BaAuSb (space group P63/mmc), (10-12) surface, ending in AuSb over 2 Ba by r2SCAN+rVV10 → surface energy γ 0.74 J/m²
HgCdTe2 (space group P3m1, trigonal), point defect Nd_Hg, under the most favorable growth conditions for the defect by r2SCAN+rVV10 with HSE06 band edges → formation energy with the Fermi level at midgap 1.12 eV